Simulation summary

[PET-MAD-S 1.6 (machine-learned potential)] hexagonal yttrium scandate (P6_3/mmc), under biaxial strain of +2.4% in the (10-10) plane, other dimensions fixed: energy relative to the unstrained cell = 15.63 meV/atom, mean in-plane stress, positive in tension = 7.407 GPa